DFT results

PBEsol run on Mn5Si3-type Zr5Si3 [P63/mcm], substitutional bismuth impurity at the zirconium site (8-fold site), dopant: Bi, 5% finished: DOS near EF (about ±0.4 eV) = 0.578 states/eV per atom
r²SCAN run on Cs2ThI6 (cesium thorium iodide) [Fm-3m], (111) surface plane, d_slab = 6.9 Å finished: surface energy per unit area = 0.05 J m⁻²